## Rh (Fm3̄m, cubic), foreign In atom on the (111) crystal face, unreconstructed, with the B step (close-packed, with a triangular microfacet), on the vicinal (332) surface with terraces 12.3 Å wide, one In per 8.0 Å of step, with In as an adatom on the terrace, in an fcc hollow
DFT-PBEsol results
height h above the ideal (unrelaxed) terrace: 2.17 Å
shortest In-Rh interatomic distance: 2.71 Å

## W (Im3̄m, cubic), foreign Ag atom on the (110) crystal face, unreconstructed, with the step along [1-11], on the vicinal (5 4 -1) surface with terraces 11.6 Å wide, one Ag per 8.2 Å of step, with Ag in place of a top-layer W atom in the terrace's middle
DFT-PBEsol results
height h above the ideal (unrelaxed) terrace: 0.29 Å
shortest Ag-W interatomic distance: 2.81 Å